formula	system	functional	remark	result
unsupported 8-cation-layer HfO$_2$ (011) slab cleaved from the monoclinic P21/c phase	with 3 NH3 taken up on each face per 37 Å² cell	r2SCAN+rVV10	not checked against measurements; sensitive to the arrangement of H	ECoN in cation layer 1 (numbered from the side with the higher vacuum level) 6.7; ECoN in cation layer 2 (numbered from the side with the higher vacuum level) 6.8; ECoN in cation layer 3 (numbered from the side with the higher vacuum level) 6.8; ECoN in cation layer 4 (numbered from the side with the higher vacuum level) 6.7; ECoN in cation layer 5 (numbered from the side with the higher vacuum level) 6.7; ECoN in cation layer 6 (numbered from the side with the higher vacuum level) 6.7
slab model of the orthorhombic Pca21 ZrO$_2$ (001) surface (free-standing, 12 cation layers)	polar axis c, with 2 H2O taken up on each face and 1 × (H⁺ taken off on the positive face and H⁺ added on the negative face) per 27 Å² cell	r2SCAN+rVV10	not checked against measurements	effective coordination number (ECN) in cation layer 1, counting from the positively polarised face 6.7; effective coordination number (ECN) in cation layer 2, counting from the positively polarised face 6.8; effective coordination number (ECN) in cation layer 3, counting from the positively polarised face 6.8; effective coordination number (ECN) in cation layer 4, counting from the positively polarised face 6.8; effective coordination number (ECN) in cation layer 5, counting from the positively polarised face 6.8; effective coordination number (ECN) in cation layer 6, counting from the positively polarised face 6.8